DFT results

Compound  Space group  Case  Functional  Result
rhombohedral CuInSn  R-3m  -  r2SCAN  density of states within about 0.2 eV of the Fermi level 0.354 states/eV per atom; Drude plasma energy (mean over directions) 7.335 eV; Drude plasma energy (in the basal plane) 7.253 eV; Drude plasma energy (along c) 7.498 eV; resistivity times mean free path, ρλ (mean over directions) 11.07 10⁻¹⁶ Ω m²; resistivity times mean free path, ρλ (in the basal plane) 11.19 10⁻¹⁶ Ω m²
triclinic ordered BaTeSe0.5S0.5  P1  ε_biax = +1.2% in the (001) plane  MS0  energy relative to the unstrained cell 1.735 meV/atom; mean in-plane stress, positive in tension 0.667 GPa